Q: What does GGA-PBE give for Hf2MgO5 in Cmcm ((010) plane strained biaxially by -0.5%)?
A: The calculated minimum vertical band gap is 4.993 eV.

Q: What does HSE06@PBE give for KLiBi2O6 in R3?
A: The calculated minimum vertical band gap is 0.964 eV.